Calculated properties

HCOOH* dissociation into COOH* + H* on the Ir(111) surface at an acac coverage of 1.9 nm⁻², 1.61 nm² cell, acac: acetylacetonate by harmonic transition-state theory on RPBE//rev-vdW-DF2 (remark: any barrier to entering the layer is left out) => log10 of the unblocked reaction probability per gas-surface encounter at 300 °C (no blocking by the layer) -13.0
dissociation of adsorbed N2H4 into 2 adsorbed NH2 on Rh(211) at a Cl precoverage of 5.6 nm⁻², slab cell with a surface area of 1.07 nm² by harmonic transition-state theory on r2SCAN+rVV10//rev-vdW-DF2 (remark: the same calculation in rev-vdW-DF2 missed its lab check on clean surfaces' barriers; any barrier to entering the layer is left out; the slab's lower magnetic state isn't used) => log10 of the unblocked reaction probability per gas-surface encounter at 300 °C (no blocking by the layer) 0.0
*N2H4 → *NH2NH + *H on CO*-precovered Mo(321), 9.0 CO* nm⁻², slab cell with a surface area of 1.11 nm² by harmonic transition-state theory on optB88-vdW//rev-vdW-DF2 (remark: the same calculation in rev-vdW-DF2 missed its lab check on clean surfaces' barriers; the layer has a lower arrangement that the search missed; counts from the reactant's rearranged layer; the search may have missed a lower arrangement of the layer; any barrier to entering the layer is left out) => log10 of the unblocked reaction probability per gas-surface encounter at 300 °C (no blocking by the layer) 0.0
Cl loss from MoOCl4* to give MoOCl3* and Cl* on the Si-terminated (112) facet of tetragonal-phase MoSi2 already carrying 5.6 I adatoms per nm², slab cell with a surface area of 1.24 nm² by harmonic transition-state theory on r2SCAN+rVV10//rev-vdW-DF2 (remark: the same calculation in rev-vdW-DF2 missed its lab check on clean surfaces' barriers; the surface itself rearranges; the layer rearranges into a higher form than its reference, and a lower one may exist; the search may have missed a lower arrangement of the layer; any barrier to entering the layer is left out; may be too fast, as any rise to the separated fragments isn't counted) => log10 of the unblocked reaction probability per gas-surface encounter at 300 °C (no blocking by the layer) 0.0